LDA run on AsSiTa [P4/nmm] finished: formation energy from the elements = -0.6 eV/atom
PBEsol run on ordered Sc0.6In0.4N [C2/m] finished: formation energy from the elements = -1.1 eV/atom